First-principles data

The (11-20) surface plane of NaNCO (R3m, No. 160) (slab thickness = 6.9 Å) was studied in DFT-LDA, where its mean NN distance equals 1.467 Å, its z_max − z_min of the slab's atomic positions equals 5.393 Å and its minimum interatomic distance equals 1.184 Å.

The (001) surface plane of Fe4Ni (I4/mmm, No. 139) (slab thickness = 21.3 Å) was studied in DFT (PBE), where its mean NN distance equals 2.453 Å, its z_max − z_min of the slab's atomic positions equals 19.74 Å and its minimum interatomic distance equals 2.413 Å.

Within DFT (PBE), the (11-20) surface plane of PtAuIn4 (R-3m, No. 166) (slab thickness = 4.6 Å) is found to have a mean NN distance of 2.787 Å, a z_max − z_min of the slab's atomic positions of 2.616 Å and a minimum interatomic distance of 2.751 Å.

Within DFT (PBE), the (11-20) surface of BaYbPBr (R3m) (8.9 Å film) is found to have a mean NN distance of 2.879 Å, a z_max − z_min of the slab's atomic positions of 6.994 Å and a minimum interatomic distance of 2.758 Å.

Within DFT (PBE), an isolated sheet of Si2AsP is found to have a mean NN distance of 2.326 Å, a thickness between the outermost atoms of 4.799 Å, an a of 3.617 Å, a b of 20.96 Å and an average distance d_avg from Si to the 4 nearest atoms of 2.351 Å.

The (110) surface of L10 NiFe (P4/mmm) (8.9 Å film) was studied in DFT (PBE), where its mean NN distance equals 2.480 Å, its z_max − z_min of the slab's atomic positions equals 7.074 Å and its minimum interatomic distance equals 2.464 Å.

The (100) surface plane of CrFeAs (P4/nmm, No. 129) (slab thickness = 3.6 Å) was studied in DFT (PBEsol), where its mean NN distance equals 2.338 Å, its z_max − z_min of the slab's atomic positions equals 2.786 Å and its minimum interatomic distance equals 2.285 Å.

The (110) surface plane of L10 CoPt (P4/mmm, No. 123) (slab thickness = 7.6 Å) was studied in DFT (PBE), where its mean NN distance equals 2.568 Å, its z_max − z_min of the slab's atomic positions equals 5.689 Å and its minimum interatomic distance equals 2.548 Å.

Within DFT (PBEsol), the (001) surface plane of CrF2 (chromium(II) fluoride) (P21/c, No. 14) (slab thickness = 4.7 Å) is found to have a mean NN distance of 1.959 Å, a z_max − z_min of the slab's atomic positions of 3.635 Å and a minimum interatomic distance of 1.924 Å.

Within DFT (PBEsol), the (11-20) surface plane of Ta2Nb2C3 (R3m, No. 160) (slab thickness = 7.8 Å) is found to have a mean NN distance of 2.099 Å, a z_max − z_min of the slab's atomic positions of 6.202 Å and a minimum interatomic distance of 2.031 Å.

The (10-10) surface plane of CsInI2 (P-3m1, No. 164) (slab thickness = 13.4 Å) was studied in DFT (PBE), where its mean NN distance equals 3.494 Å, its z_max − z_min of the slab's atomic positions equals 11.08 Å and its minimum interatomic distance equals 3.294 Å.

The (11-20) surface of AuAg3 (R-3m) (7.2 Å film) was studied in DFT (PBEsol), where its mean NN distance equals 2.786 Å, its z_max − z_min of the slab's atomic positions equals 5.611 Å and its minimum interatomic distance equals 2.756 Å.

Within DFT (PBEsol), a (11-20)-oriented film of NbSiC2 (approximately 8 Å thick, with Ta on the outermost Nb sites) is found to have a mean NN distance of 1.900 Å, a thickness between the outermost atoms of 6.520 Å and a distance from a substituent to the closest unsubstituted atom of the slab of 1.993 Å.

Within DFT (PBE), the (110) surface plane of ZnTe (zinc telluride) (slab thickness = 10.9 Å) is found to have a mean NN distance of 2.637 Å, a z_max − z_min of the slab's atomic positions of 9.113 Å and a minimum interatomic distance of 2.613 Å.

The (001) surface plane of orthorhombic SrCuO2 (slab thickness = 8.0 Å) was studied in DFT (PBE), where its mean NN distance equals 2.044 Å, its z_max − z_min of the slab's atomic positions equals 6.087 Å and its minimum interatomic distance equals 1.880 Å.

Within DFT (PBEsol), the (110) surface plane of beta-tin silicon (I41/amd, No. 141) (slab thickness = 16.9 Å) is found to have a mean NN distance of 2.456 Å, a z_max − z_min of the slab's atomic positions of 15.18 Å and a minimum interatomic distance of 2.424 Å.

The (111) surface of ThTl3 (Pm-3m) (5.5 Å film) was studied in DFT (r2SCAN), where its mean NN distance equals 3.117 Å, its z_max − z_min of the slab's atomic positions equals 3.102 Å and its minimum interatomic distance equals 3.094 Å.

Within DFT (PBE), the (010) surface of orthorhombic PtSi (Pnma) (5.5 Å film) is found to have a mean NN distance of 2.395 Å, a z_max − z_min of the slab's atomic positions of 3.498 Å and a minimum interatomic distance of 2.381 Å.

Within DFT (PBEsol), the (010) surface plane of WMo (Imma, No. 74) (slab thickness = 4.4 Å) is found to have a mean NN distance of 2.566 Å, a z_max − z_min of the slab's atomic positions of 2.065 Å and a minimum interatomic distance of 2.566 Å.

The (100) surface plane of AlGaN2 (Pca21, No. 29) (slab thickness = 11.0 Å) was studied in DFT (PBE), where its mean NN distance equals 1.865 Å, its z_max − z_min of the slab's atomic positions equals 9.100 Å and its minimum interatomic distance equals 1.774 Å.

The (10-10) surface of α-NiS (P63/mmc) (11.8 Å film) was studied in DFT (PBEsol), where its mean NN distance equals 2.303 Å, its z_max − z_min of the slab's atomic positions equals 10.66 Å and its minimum interatomic distance equals 2.285 Å.

Within DFT (PBEsol), the (110) surface plane of NiCu2Al (F-43m, No. 216) (slab thickness = 4.0 Å) is found to have a mean NN distance of 2.420 Å, a z_max − z_min of the slab's atomic positions of 2.312 Å and a minimum interatomic distance of 2.381 Å.

The (100) surface of PtNiAlAs (Pmn21) (5.6 Å film) was studied in DFT (PBE), where its mean NN distance equals 2.404 Å, its z_max − z_min of the slab's atomic positions equals 4.033 Å and its minimum interatomic distance equals 2.350 Å.

The (001) surface plane of fcc indium (slab thickness = 12.0 Å) was studied in DFT (PBE), where its mean NN distance equals 3.371 Å, its z_max − z_min of the slab's atomic positions equals 9.603 Å and its minimum interatomic distance equals 3.371 Å.